First-principles data

We ran r2SCAN+rVV10 on one Xe atom in non-crystalline SiBCN with 8 atom % H (represented by Si28B24N54C8H10) (lowest-energy interstitial site of one cell, centre 2.68 Å from the nearest pristine host atom, shortest contact with the host Xe···H 2.74 Å) (remark: not checked against measurements; the glass is a bond-switching model; bonds of the glass change; counted from a lower form of the glass) and found that its solution energy E_sol (gas-phase reference, negative = bound) is 0.28 eV and its ZPE term in the dissolution energy is 0.02 eV.
We ran PBEsol on r2SCAN geometries on the Nb_Hf defect in HfC (Fm-3m, no. 225) (remark: not checked against measurements) and found that its heat of solution of niobium (references: bulk Nb and bulk Hf) is 0.53 eV.
We ran r2SCAN on the F_i defect in MoP (P-6m2, no. 187) (lowest-energy site, F coordinated by 3 Mo and 6 P, relative to gas-phase F2) (remark: not checked against measurements) and found that its dissolution energy neglecting zero-point vibrations is 0.58 eV and its dissolution energy including zero-point vibrational energy is 0.63 eV.
We ran optB86b-vdW on r2SCAN geometries on Sb on Al's site in Ta2AlC (P63/mmc) (remark: not checked against measurements) and found that its heat of solution of antimony (references: bulk Sb and bulk Al) is 0.90 eV.
We ran PBEsol on r2SCAN geometries on the Sb_Pd defect in Pd2Si (P-62m, no. 189) (energetically preferred site among the inequivalent ones) (remark: not checked against measurements) and found that its heat of solution of antimony (references: bulk Sb and bulk Pd) is 2.02 eV.
When one triplet O2 molecule in ZrSiO4 (amorphous) (guest in the most stable position of one cell, its centre 2.43 Å from the nearest atom of the empty glass, nearest guest–host pair O–O at 2.44 Å) is calculated with r2SCAN+rVV10 (remark: not checked against measurements; a learned potential made the glass; the search can miss sites where the gas takes an electron or reacts), the solution energy E_sol (gas-phase reference, negative = bound) is 0.14 eV and the ZPE term in the dissolution energy is 0.05 eV.
When interstitial Sr in amorphous Si2N2O (net charge +1, Fermi energy at midgap, cell average over ground-state sites) is calculated with DD-PBE0 on r2SCAN geometries (remark: not checked against measurements; a learned potential made the glass; charge or spin leaves the guest in some cells; the guest binds to a flaw of the glass in some cells), the solution energy relative to a free Sr atom is -3.25 eV.
When Cl trapped at a vacancy of Al in Ti2AlC (P63/mmc) (Cl next to 6 Ti and 6 Al, including the vacancy's formation, Cl taken from Cl2 gas, removed Al referred to the pure element) is calculated with r2SCAN (remark: not checked against measurements), the dissolution energy neglecting zero-point vibrations is 0.12 eV and the dissolution energy including zero-point vibrational energy is 0.14 eV.
When one triplet O2 molecule in MgAl2O4 (amorphous) (lowest-energy interstitial site of one cell, centre 2.6 Å from the nearest pristine host atom, shortest contact with the host O···Mg 2.45 Å) is calculated with r2SCAN on r2SCAN+rVV10 geometries (remark: not checked against measurements; a learned potential made the glass; the search can miss sites where the gas takes an electron or reacts), the solution energy E_sol (gas-phase reference, negative = bound) is 0.65 eV.
When C trapped at a vacancy of Ti in TiSi2 (Cmcm) (C next to 3 Si and 2 Ti, including the vacancy's formation, C taken from CH4 with release of H2, removed Ti referred to the pure element) is calculated with RPBE on rescaled r2SCAN geometries (remark: not checked against measurements), the dissolution energy neglecting zero-point vibrations is 5.81 eV and the solution energy including r2SCAN zero-point energy is 5.29 eV.
We ran PBEsol on rescaled r2SCAN geometries on helium trapped by the osmium vacancy in OsAl (Pm-3m, no. 221) (He coordinated by 8 Al and 6 Os, vacancy formation energy included, He referenced to He gas and removed Os to elemental Os) (remark: not checked against measurements) and found that its dissolution energy neglecting zero-point vibrations is 2.88 eV and its solution energy including r2SCAN zero-point energy is 2.97 eV.
When helium trapped by the niobium vacancy in NbAl3 (I4/mmm, no. 139) (He coordinated by 12 Al, vacancy formation energy included, He referenced to He gas and removed Nb to elemental Nb) is calculated with RPBE on rescaled r2SCAN geometries (remark: not checked against measurements), the dissolution energy neglecting zero-point vibrations is 3.42 eV and the solution energy including r2SCAN zero-point energy is 3.50 eV.
When one Kr atom in Al2SiO5 (amorphous) (lowest-energy interstitial site of one cell, centre 2.47 Å from the nearest pristine host atom, shortest contact with the host Kr···O 2.85 Å) is calculated with rev-vdW-DF2 on r2SCAN+rVV10 geometries (remark: not checked against measurements; a learned potential made the glass; bonds of the glass change; counted from a lower form of the glass), the solution energy E_sol (gas-phase reference, negative = bound) is 1.10 eV.
When the Ga_Ti defect in Ti2AlN (P63/mmc, no. 194) is calculated with RPBE on r2SCAN geometries (remark: not checked against measurements), the heat of solution of gallium (references: bulk Ga and bulk Ti) is 3.01 eV.
When the Bi_Mo defect in MoN (Pnma, no. 62) is calculated with RPBE on r2SCAN geometries (remark: not checked against measurements; the perfect host can distort, which makes this less sure), the heat of solution of bismuth (references: bulk Bi and bulk Mo) is 5.71 eV.
When the Ag_C defect in MoC (P-6m2, no. 187) (chemical-potential range limited by precipitation of the pure elements or by vacancies forming spontaneously, without other compounds as competing phases) is calculated with optB86b-vdW on r2SCAN geometries (remark: not checked against measurements), the solution energy of Ag under Mo-rich conditions, relative to bulk Ag is 8.23 eV and the solution energy of Ag under C-rich conditions, relative to bulk Ag is 8.68 eV.
We ran r2SCAN on the Co_Ti defect in TiSi (Pnma, no. 62) (remark: not checked against measurements) and found that its heat of solution of cobalt (references: bulk Co and bulk Ti) is 2.66 eV.
When an extra Ba atom in amorphous Si2N2O (charge 0, mean over cells' lowest sites) is calculated with HSE06 on r2SCAN geometries (remark: not checked against measurements; a learned potential made the glass; the guest binds to a flaw of the glass in some cells), the solution energy relative to a free Ba atom is -3.41 eV.
When the Cr_i defect in TiN (Fm-3m, no. 225) is calculated with PBEsol on r2SCAN geometries (remark: not checked against measurements), the dissolution energy of Cr, referenced to bulk Cr is 7.52 eV.
We ran r2SCAN on the Mg_Si defect in IrSi (Pnma, no. 62) (chemical-potential range limited by precipitation of the pure elements or by vacancies forming spontaneously, without other compounds as competing phases) (remark: not checked against measurements) and found that its solution energy of Mg under Ir-rich conditions, relative to bulk Mg is 0.07 eV and its solution energy of Mg under Si-rich conditions, relative to bulk Mg is 1.53 eV.
We ran DD-PBE0 on r2SCAN geometries on interstitial Zn in amorphous MgSiO3 (net charge +2, Fermi energy at midgap, cell average over ground-state sites) (remark: not checked against measurements; a learned potential made the glass) and found that its solution energy relative to a free Zn atom is -2.60 eV.
When Pd on Ni's site in Ni3Si (Pm-3m) (rich limits set by the pure elements or spontaneous vacancies, ignoring other compounds) is calculated with RPBE on r2SCAN geometries (remark: not checked against measurements), the solution energy of Pd under Ni-rich conditions, relative to bulk Pd is 0.39 eV and the solution energy of Pd under Si-rich conditions, relative to bulk Pd is -0.18 eV.
We ran PBEsol on rescaled r2SCAN geometries on interstitial F in Ni2Al3 (P-3m1) (most stable site, F next to 2 Al, host Ni displaced off the lattice sites, F taken from F2 gas) (remark: not checked against measurements) and found that its dissolution energy neglecting zero-point vibrations is -2.39 eV and its solution energy including r2SCAN zero-point energy is -2.37 eV.
When the Cu_Ru defect in RuSi (Pm-3m, no. 221) (chemical-potential range limited by precipitation of the pure elements or by vacancies forming spontaneously, without other compounds as competing phases) is calculated with r2SCAN (remark: not checked against measurements), the solution energy of Cu under Ru-rich conditions, relative to bulk Cu is 1.63 eV and the solution energy of Cu under Si-rich conditions, relative to bulk Cu is 1.36 eV.
We ran r2SCAN+rVV10 on r2SCAN geometries on an extra Ag atom in amorphous Ga2O3 (charge +1, Fermi level at mid-gap, mean over cells' lowest sites) (remark: not checked against measurements; a learned potential made the glass) and found that its heat of solution relative to bulk Ag is -0.18 eV and its solution energy relative to a free Ag atom is -3.35 eV.
We ran r2SCAN+rVV10 on r2SCAN geometries on interstitial Pt in amorphous HfO2 (net charge +4, Fermi energy at midgap, cell average over ground-state sites) (remark: not checked against measurements; a learned potential made the glass; the glass settled further in some cells) and found that its heat of solution relative to bulk Pt is 5.68 eV and its solution energy relative to a free Pt atom is -0.43 eV.
We ran r2SCAN+rVV10 on r2SCAN geometries on an extra Ni atom in amorphous TiSi2O6 (charge 0, mean over cells' lowest sites) (remark: not checked against measurements; a learned potential made the glass; an electronic state is unsure) and found that its heat of solution relative to bulk Ni is 1.49 eV and its solution energy relative to a free Ni atom is -3.35 eV.
We ran r2SCAN on the Hf_Ti defect in TiB2 (P6/mmm, no. 191) (remark: not checked against measurements; may not be converged with the cell's size) and found that its heat of solution of hafnium (references: bulk Hf and bulk Ti) is 0.49 eV.
When one HF molecule in silicon-rich hydrogenated amorphous silicon nitride (SiN:H) with 13% H (modelled as Si52N56H16) (at one cell's lowest site, centred 1.1 Å from the nearest atom of the undisturbed glass, closest contact H to N 1.57 Å) is calculated with r2SCAN+rVV10 (remark: not checked against measurements; the glass is a bond-switching model; for the intact gas, which may also react with the glass), the solution energy E_sol (gas-phase reference, negative = bound) is -0.67 eV and the ZPE term in the dissolution energy is 0.06 eV.
We ran optB86b-vdW on r2SCAN geometries on the Cu_Si defect in Mo3Si (Pm-3n, no. 223) (chemical-potential range limited by precipitation of the pure elements or by vacancies forming spontaneously, without other compounds as competing phases) (remark: not checked against measurements) and found that its solution energy of Cu under Mo-rich conditions, relative to bulk Cu is 0.17 eV and its solution energy of Cu under Si-rich conditions, relative to bulk Cu is 1.40 eV.
When the Cu_Mo defect in Mo3Al (Pm-3n, no. 223) (chemical-potential range limited by precipitation of the pure elements or by vacancies forming spontaneously, without other compounds as competing phases) is calculated with PBEsol on r2SCAN geometries (remark: not checked against measurements), the solution energy of Cu under Mo-rich conditions, relative to bulk Cu is 1.78 eV and the solution energy of Cu under Al-rich conditions, relative to bulk Cu is 1.46 eV.
We ran r2SCAN on an extra Ag atom in amorphous Al2O3 (charge +1, Fermi level at mid-gap, mean over cells' lowest sites) (remark: not checked against measurements; a learned potential made the glass; the glass settled further in some cells) and found that its heat of solution relative to bulk Ag is 1.69 eV and its solution energy relative to a free Ag atom is -1.18 eV.